crystal  space group  theory  result
platinum(II) sulfate  Cc  r²SCAN+rVV10  energy above the convex hull 45 meV atom⁻¹; atomisation energy per atom 4.40 eV per atom; D_calc 5.88 g/cm^3; formation energy with SOC -0.960 eV per atom
Sr2Ag3Ge  Pmm2  DFT (r2SCAN)  Sr 4d projected DOS at the Fermi level (states/eV per Sr atom) 0.40; Ag 4d projected DOS at the Fermi level (states/eV per Ag atom) 0.030; Ge 4s projected DOS at the Fermi level (states/eV per Ge atom) 0.030; Ge 4p projected DOS at the Fermi level (states/eV per Ge atom) 0.60
lithium nickel iron oxide Li₃Ni₄FeO₈  P-1  r²SCAN+U  distance between the nearest nickel and oxygen atoms 1.90 Å; distance between the nearest iron and oxygen atoms 2.00 Å; distance between the nearest lithium and oxygen atoms 2.01 Å
Ca-Mg-In compound Ca₂MgIn  Fm-3m  DFT (r2SCAN)  ω_p 4.66 eV; Fermi velocity v_F (rms) 7.41 ×10⁵ m/s; product of electrical resistivity ρ and carrier mean free path λ 16.9 ×10⁻¹⁶ Ω m²
tungsten molybdenum telluride W₂MoTe₆  P-6m2  r²SCAN shifted to the HSE06 gap + SOC  long-wavelength refractive index 3.75; high-frequency dielectric constant ε_∞ 14.0; refractive index at 589 nm 4.37; double refraction at long wavelengths 0.839; optical anisotropy Δn (589 nm) 0.992; direct optical absorption onset E_onset at 1 μm⁻¹ 1.17 eV
potassium barium neptunium oxide K₃Ba₂NpO₆  C2/m  DFT (r2SCAN)  J_s 0.10 T
TlCrO₄Br  C2/m  DFT (r2SCAN)  EFG tensor eigenvalue V_zz for Tl -6.36 ×10²¹ V/m²; EFG asymmetry parameter η at the Tl site 0.32; EFG tensor eigenvalue V_zz for Cr 0.53 ×10²¹ V/m²; EFG asymmetry parameter η at the Cr site 0.24; absolute value of eQV_zz/h at the chromium nucleus 1.92 MHz; highest zero-field quadrupole resonance frequency of the Cr nuclei 0.970 MHz
La-Rh-Ga compound La₂RhGa₇  P-4m2  DFT (r2SCAN)  mean atoms-in-molecules (AIM) charge on La 1.47 e; mean atoms-in-molecules (AIM) charge on Rh -0.99 e; mean atoms-in-molecules (AIM) charge on Ga -0.28 e
C₁₂H₁₀AgN₅O₃  P-1  r²SCAN+rVV10 shifted to the HSE06 gap  n at 589 nm along the indicatrix axis 60° from the crystallographic c axis 1.69; refractive index for 589 nm light polarised at an angle of 37° to the b-axis 1.89; n at 589 nm along the indicatrix axis 31° from the crystallographic c axis 2.01
Mg-Ni-In compound MgNi₄In  F-43m  DFT (r2SCAN)  Ni 3d projected DOS at the Fermi level (states/eV per Ni atom) 1.06; In 5s projected DOS at the Fermi level (states/eV per In atom) 0.17; In 5p projected DOS at the Fermi level (states/eV per In atom) 0.34
Mg-Hf-Ti-Rh compound Mg₂HfTiRh₄  P4/mmm  DFT (r2SCAN)  elastic stiffness C11 284 GPa; elastic stiffness C12 121 GPa; elastic stiffness C13 118 GPa; elastic stiffness C33 291 GPa; elastic stiffness C44 81.4 GPa; elastic stiffness C66 89.1 GPa
Y-Ni-Zn compound Y₄NiZn  F-43m  DFT (r2SCAN)  interstitial electron count per f.u. 0.37